Calculated properties

| formula | symmetry | case | theory | remark | result | lab value |
|---|---|---|---|---|---|---|
| orthorhombic Hg₂ZnS₃ | Cmc2₁ | - | HSE06 | - | theoretical least direct gap 1.26 eV | - |
| orthorhombic TiCoSi | Pnma | (101) face | r2SCAN | - | work function 3.91 eV | - |
| ZnIn2SnAs4 | I-42m | (102) surface | RPBE | on (102), C next to Sn, O to As and In | barrier to splitting gaseous CO2 in RPBE 2.031 eV; transition-state energy for splitting CO2 in RPBE 2.03 eV | - |
| Na7Sr8Mn8AgH48 | Cm | (001) surface | r2SCAN | may be polar | surface energy 0.41 J/m² | - |
| monoclinic Lu₂Mo₄O₁₅ | P2₁/c | - | r2SCAN+U | the magnetic order is undecided | net moment 0.00 μB per atom | - |
| rhombohedral stannous telluride (SnTe) | R3m | - | HSE06 | - | theoretical band gap 0.49 eV | SnTe (NaCl type, Fm-3m): band gap 0.18 eV (300 K) |
| LaZn2PN4 | I-42m | - | HSE06 | - | theoretical band gap 3.21 eV | - |
| hexagonal CsSb₄O₆I | P6/mmm | - | HSE06 | - | theoretical band gap 3.29 eV | - |